Calculated properties

We ran r²SCAN+rVV10 on Si(111):H (one H per top Si atom) after 2.6 nm⁻² of the H is displaced by Br (surface area of 1.15 nm² per cell) (remark: this method missed its lab check on level shifts) and found that its shift of the vacuum level from the unmodified surface (against the potential deep in the slab) is 0.51 eV.
We ran RPBE//r²SCAN+rVV10 on initially bare monoclinic HfO2(-111), after replacing 6.9 O per nm² by 2 F each (1.31 nm² cell) and found that its shift of the vacuum level from the unmodified surface (against the potential deep in the slab) is 2.50 eV.